Simulation summary

[rev-vdW-DF2] formation of CH3* and SiBr2* from SiBr2CH3* on (021)-oriented C49-TiSi2 with silicon termination (axis convention a < c < b) (remark: a lower path, on which other bonds change too, may exist): dTS(C-Si), breaking bond = 2.18 Å, TS imaginary mode frequency with a frozen slab (absolute value) = 226 1/cm, q_ads(TS), net Bader charge = -0.54 e, ZPE correction to the forward barrier = -0.09 eV
[rev-vdW-DF2] the reaction cyclo[C(CH2CH3)(SiH)CHCHCHCH]* → (EtCp)* + SiH* on Ni-terminated δ-Ni2Si(100) (axes b < a < c): dTS(C-Si), breaking bond = 2.67 Å, TS imaginary mode frequency with a frozen slab (absolute value) = 203 1/cm, q_ads(TS), net Bader charge = 0.14 e, ZPE correction to the forward barrier = 0.00 eV
[rev-vdW-DF2] SiF2(CH3)2(ads) → SiF2CH3(ads) + CH3(ads) on W(110) (remark: the saddle is mainly another motion than the bond's breaking): dTS(C-Si), breaking bond = 1.93 Å, TS imaginary mode frequency with a frozen slab (absolute value) = 77 1/cm, q_ads(TS), net Bader charge = -0.52 e, ZPE correction to the forward barrier = -0.07 eV
[rev-vdW-DF2] SiC(ads) → C(ads) + Si(ads) on Rh(111): dTS(C-Si), breaking bond = 2.26 Å, TS imaginary mode frequency with a frozen slab (absolute value) = 146 1/cm, q_ads(TS), net Bader charge = 0.27 e, ZPE correction to the forward barrier = -0.01 eV
[rev-vdW-DF2] SiI2CH3* → CH3* + SiI2* on Si-terminated Mo3Si(110): dTS(C-Si), breaking bond = 2.35 Å, TS imaginary mode frequency with a frozen slab (absolute value) = 234 1/cm, q_ads(TS), net Bader charge = -0.52 e, ZPE correction to the forward barrier = -0.04 eV